First-principles data

Compound & Symmetry & Case & Method & Remark & Result \\
\hline
Mg3ZnO4 & I4/mmm & - & HSE06@PBE & - & calculated band gap 4.2 eV \\
VTi$_{3}$O$_{8}$ & Cmmm & neutral $\mathrm{H_{i}}$, simulation box of 24 atoms & hybrid DFT (HSE06) & - & net spin moment of the cell 3 μB; largest spin moment on one atom 1.350 μB \\
NbTa$_{4}$C$_{5}$ & I4/mmm & - & DFT (PBE) & - & lattice constant a 3.168 Å; lattice constant c 22.39 Å \\
Mo$_{3}$NbC$_{2}$N$_{2}$ & P3m1 & - & DFT-LDA & - & density of states within about 0.4 eV of the Fermi level 0.291 states/eV per atom \\
Mo$_{2}$WReP$_{4}$I$_{4}$ & Pm & - & r2SCAN+D3(BJ) & - & energy of formation 0.0 eV/atom \\
Cs6Cl5Br & Cmmm & Se substituting for Cl (site 2 of 3), 20% Se & DFT (PBEsol) & doubtful: the moment doesn't fit the electron count, so bands are partly filled on this k-mesh & net spin moment of the cell 0.667 μB; largest spin moment on one atom 0.246 μB \\
TaMoN2 & P3m1 & W substituting for Mo (site 2 of 2), 1 in 8 & MACE-MPA-0 (machine-learned potential) & - & substitution energy 0.4 eV \\
NiPdCoMn (110) & Pmm2 & 4.3 Å slab & DFT (PBE) & - & mean distance to the nearest neighbour 2.444 Å; distance between the film's outermost nuclei 2.257 Å; shortest distance between two atoms 2.351 Å \\
SnSSe & Cm & 2D sheet, thickness of 2 layers & PBE+D3(BJ) & doubtful & electron affinity 5.2 eV \\
MoW$_{3}$Se$_{4}$Te$_{4}$ & Cm & - & PBE+D3(BJ) & - & lattice constant a 27.29 Å; lattice constant b 3.388 Å; lattice constant c 5.862 Å \\
ZrHfSr$_{2}$S$_{2}$O$_{4}$ & I4/m & - & DFT-LDA & - & energy of formation -3.0 eV/atom \\
SnSi$_{2}$Ge$_{3}$ (100) & Pmn2$_{1}$ & H-capped slab of thickness 6.1 Å & DFT (PBEsol) & - & calculated smallest direct gap 1.365 eV \\